The reaction B-O + H2 → B-H + H-O of one molecule with one B-O bond in borosilicate glass (Si₃₀B₈O₇₂ model, Si:B = 15:4) (at one 1.37 Å bond picked for a low transition state, with the attacked B bonded to 3 O, and the leaving O to 1 B and 1 Si at an angle of 124° to the bond, with the molecule beside it, before it reacts) was studied in r2SCAN+rVV10 (remark: the glass is a bond-switching model), where its net Bader charge of the boron atom under attack equals 2.43 e, its partial charge (Bader) on the leaving O equals -1.62 e, its AIM charge on the attacking hydrogen atom from the reactant molecule equals -0.02 e and its transferred-H Bader charge equals 0.02 e.
Within ωB97X-D3(BJ), the transition state of the gas-phase abstraction SiF4 + SiCl3 → SiF3 + SiCl3F (doublet path) is found to have a magnitude of the imaginary vibrational frequency of 171 cm^-1, a r(Si–Si) for the extra bond between the two reactant fragments of 2.53 Å, a Mayer bond order for the extra Si-Si bond linking the two reactants of 0.51, an overall charge on the first reactant's atoms by Hirshfeld (stockholder) partitioning of -0.11 e and a net unpaired spin population on the atoms from the first reactant of 0.54.
A suspended (111)-oriented film, 0.71 nm in thickness, of Ag in Fm-3m, No. 225 (3 atomic layers, with 6.9 O atoms/nm² adsorbed in an ordered layer on the top face, 300 K, current along [10-1]) was studied in PBEsol on rescaled r2SCAN geometries (remark: not checked against measurements), where its width-normalized ballistic conductance at ΔEF = -0.2 eV equals 4.42 G₀/nm, its width-normalized ballistic conductance at ΔEF = -0.1 eV equals 4.80 G₀/nm, its width-normalized ballistic conductance at ΔEF = +0.1 eV equals 4.88 G₀/nm and its width-normalized ballistic conductance at ΔEF = +0.2 eV equals 4.86 G₀/nm.
Within RPBE-D3//r2SCAN+rVV10, PH₃ adsorbed on graphite(0001) (coverage 0.77 per nm², intact) (remark: not checked against measurements) is found to have an adsorption energy, negative when adsorption is favourable of -0.20 eV.